C dangling bond (backed by three Si, a C adatom over a second-layer C) with N in place of the C near the interface of SiO2 on the polar faces of 4H-SiC, 0.4 Å into the a-SiO2 from interface 1, (0001) Si face of 4H-SiC in contact with SiO2
functional: TASK
remark: one site in one model; shallow levels aren't counted; includes a wider rearrangement of the stack
lowest-formation-energy charge state with the Fermi level at the valence band edge of 4H-SiC: 2 e
stable charge q for a Fermi energy at the 4H-SiC conduction-band edge: -1 e